InGaZnO4 in the amorphous state, O atom (bonded to 2 In, 1 Ga and 1 Zn; 3.08 Å from the defect) at an O vacancy (charge 0; the missing O was bonded to 1 In, 1 Ga and 1 Zn; nearest metals In at 1.4 Å, Ga at 1.6 Å, Zn at 2.3 Å, Zn at 2.8 Å and Zn at 3.0 Å)
functional: r2SCAN meta-GGA
remark: not checked against measurements; a learned potential made the glass; with the core hole its sign may differ
initial-state chemical shift of the O 1s binding energy from its mean in the defect-free film: -0.01 eV
initial-state ΔBE(O 1s) vs. the same atom without the defect: -0.26 eV